We ran optB88-vdW//r2SCAN+rVV10 on the reaction Si3H8 → SiH(SiH3)2* + H* on amorphous HfO2 surface with an OH density of 6.7 nm⁻² (in-plane cell area 1.19 nm²) (remark: not checked against measurements; one patch of a glass that a learned potential made) and found that its reaction energy (from the separated reactants to the adsorbed products) is 0.26 eV.
We ran HSE06-D3(BJ)//r2SCAN+rVV10 on the reaction O-[C3H9Si]* + TiBr4 → O-TiBr3* + [C3H9Si]Br at a full inhibitor layer of (dimethylamino)trimethylsilane (bound by SiMe3(NMe2) + H* → SiC3H9* + C2H7N; 2.8 per nm²), less one molecule per cell, on amorphous SiO2 with 4.1 OH per nm² (1.45 nm² cell) (remark: not checked against measurements; one patch of a glass that a learned potential made; the slab has a lower form) and found that its transition-state energy (relative to the separated reactants) is 1.37 eV, its activation barrier (from the adsorbed state) is 2.10 eV, its reaction energy (from the separated reactants to the adsorbed products) is -0.12 eV and its reaction energy (from the separated reactants to the separated products) is 0.04 eV.